Crystal & Symmetry & Functional & Remark & Result \\
\hline
Ga$_2$Ir & Cmcm, orthorhombic & r2SCAN+SOC & The undoped crystal's own electrons and holes change the coefficient by 10 μV/K or more up to 10²¹ per cm³ at 300 K, up to 10²¹ at 600 K and up to 10²¹ at 900 K, and the second set's often at heavier doping and lower temperature too. Those values hang on the overlap, and on giving electrons and holes the same relaxation time. HSE06 gives these bands no gap & intrinsic σ/τ along the a axis at 300 K 910 ×10¹⁸ per Ω m s; intrinsic σ/τ along the a axis at 600 K 910 ×10¹⁸ per Ω m s; intrinsic σ/τ along the a axis at 900 K 900 ×10¹⁸ per Ω m s; relaxation-time-normalized electrical conductivity of the undoped crystal parallel to the b axis at 300 K 110 ×10¹⁸ per Ω m s; relaxation-time-normalized electrical conductivity of the undoped crystal parallel to the b axis at 600 K 110 ×10¹⁸ per Ω m s; relaxation-time-normalized electrical conductivity of the undoped crystal parallel to the b axis at 900 K 110 ×10¹⁸ per Ω m s \\
AuSe$_3$SrY & P2$_1$/m, monoclinic & r2SCAN+SOC & The undoped crystal's own electrons and holes change the coefficient by 10 μV/K or more up to 10¹⁹ per cm³ at 600 K and up to 10¹⁹ at 900 K, and the second set's often at heavier doping and lower temperature too. Those values, of which some even have their sign reversed, hang on the gap, and on giving electrons and holes the same relaxation time. r2SCAN usually makes a gap too narrow. HSE06 gives these bands a gap of 0.91 eV & intrinsic conductivity per unit relaxation time (σ/τ) along the best-conducting principal axis at T = 300 K 0.0014 ×10¹⁸ per Ω m s; intrinsic conductivity per unit relaxation time (σ/τ) along the best-conducting principal axis at T = 600 K 0.18 ×10¹⁸ per Ω m s; intrinsic conductivity per unit relaxation time (σ/τ) along the best-conducting principal axis at T = 900 K 1.1 ×10¹⁸ per Ω m s; electrical conductivity divided by relaxation time (undoped, second-best conducting axis, 300 K) 0.00073 ×10¹⁸ per Ω m s; electrical conductivity divided by relaxation time (undoped, second-best conducting axis, 600 K) 0.11 ×10¹⁸ per Ω m s; electrical conductivity divided by relaxation time (undoped, second-best conducting axis, 900 K) 0.74 ×10¹⁸ per Ω m s \\
NaCuSe & P4/nmm & HSE06+SOC & - & relaxation-time-normalized electrical conductivity of the undoped crystal at 600 K 5.2e-05 ×10¹⁸ per Ω m s; relaxation-time-normalized electrical conductivity of the undoped crystal at 900 K 0.0046 ×10¹⁸ per Ω m s \\
AgCuGa$_2$Se$_2$Te$_2$ & C2, monoclinic & HSE06+SOC & - & intrinsic conductivity per unit relaxation time (σ/τ) along the best-conducting principal axis at T = 600 K 9.2e-05 ×10¹⁸ per Ω m s; intrinsic conductivity per unit relaxation time (σ/τ) along the best-conducting principal axis at T = 900 K 0.0057 ×10¹⁸ per Ω m s; electrical conductivity divided by relaxation time (undoped, second-best conducting axis, 600 K) 8.3e-05 ×10¹⁸ per Ω m s; electrical conductivity divided by relaxation time (undoped, second-best conducting axis, 900 K) 0.0052 ×10¹⁸ per Ω m s; lowest principal conductivity over scattering time at 600 K without doping 7.4e-05 ×10¹⁸ per Ω m s; lowest principal conductivity over scattering time at 900 K without doping 0.0047 ×10¹⁸ per Ω m s \\
Bi$_2$S$_6$Sr$_5$Te$_2$ & P$\bar{3}$m1, trigonal & r2SCAN+SOC & The undoped crystal's own electrons and holes change the coefficient by 10 μV/K or more up to 10¹⁸ per cm³ at 600 K and up to 10¹⁹ at 900 K, and the second set's often at heavier doping and lower temperature too. Those values, of which some even have their sign reversed, hang on the gap, and on giving electrons and holes the same relaxation time. r2SCAN usually makes a gap too narrow. HSE06 gives these bands a gap of 0.61 eV & intrinsic σ/τ along the a axis at 300 K 0.00021 ×10¹⁸ per Ω m s; intrinsic σ/τ along the a axis at 600 K 0.042 ×10¹⁸ per Ω m s; intrinsic σ/τ along the a axis at 900 K 0.27 ×10¹⁸ per Ω m s \\
CaSn$_4$Te$_5$ & Immm, orthorhombic & r2SCAN+SOC & The undoped crystal's own electrons and holes change the coefficient by 10 μV/K or more up to 10¹⁸ per cm³ at 600 K and up to 10¹⁹ at 900 K, and the second set's often at heavier doping and lower temperature too. Those values hang on the gap, and on giving electrons and holes the same relaxation time. r2SCAN usually makes a gap too narrow. HSE06 gives these bands a gap of 0.40 eV & intrinsic c-axis conductivity per unit relaxation time (σ$_c$/τ) at T = 300 K 0.0022 ×10¹⁸ per Ω m s; intrinsic c-axis conductivity per unit relaxation time (σ$_c$/τ) at T = 600 K 0.095 ×10¹⁸ per Ω m s; intrinsic c-axis conductivity per unit relaxation time (σ$_c$/τ) at T = 900 K 0.52 ×10¹⁸ per Ω m s \\
Sr4Bi2O & I4/mmm & HSE06+SOC & - & relaxation-time-normalized electrical conductivity of the undoped crystal at 600 K 0.00064 ×10¹⁸ per Ω m s; relaxation-time-normalized electrical conductivity of the undoped crystal at 900 K 0.020 ×10¹⁸ per Ω m s \\
Ge3Se2S & C2/m & HSE06+SOC & - & relaxation-time-normalized electrical conductivity of the undoped crystal at 300 K 0.040 ×10¹⁸ per Ω m s; relaxation-time-normalized electrical conductivity of the undoped crystal at 600 K 0.72 ×10¹⁸ per Ω m s; relaxation-time-normalized electrical conductivity of the undoped crystal at 900 K 2.6 ×10¹⁸ per Ω m s \\